Calculated properties

| compound | space group | functional | result |
|---|---|---|---|
| SrIr3B | Pm-3m | r2SCAN+rVV10 | volumetric mass density 14.68 g cm⁻³; cohesive energy per atom 6.34 eV/atom; D(EF) 0.402 per eV per atom |
| AgLi₃Te₂ | Ia-3, No. 206 | r2SCAN | volumetric mass density 4.55 g cm⁻³; ΔE vs. competing phases 3 meV per atom; cohesive energy per atom 2.94 eV/atom |
| HfLa₂Te₅ | C2/m, No. 12 | r2SCAN+rVV10 | volumetric mass density 7.16 g cm⁻³; cohesive energy per atom 4.95 eV/atom; D(EF) 0.10 per eV per atom |
| BiBaCs | P4/nmm, No. 129 | r2SCAN+rVV10 | volumetric mass density 4.93 g cm⁻³; ΔE vs. competing phases 46 meV per atom; cohesive energy per atom 2.74 eV/atom |